DFT results

When Cu₂MgTe₂ (P3̄m1) is calculated with HSE06, the computed band gap is 1.01 eV. When chalcopyrite AgInSe₂ (I4̄2d) is calculated with HSE06+D3, the magnetic moment is 0.00 μB per atom.